Calculated properties

We ran LDA (VWN) on Cu3Fe (P4/mmm, no. 123) and found that its electronic DOS in a window of about ±0.4 eV centered on the Fermi energy is 1.077 states/eV per atom and its maximum local spin moment is 2.610 μ_B.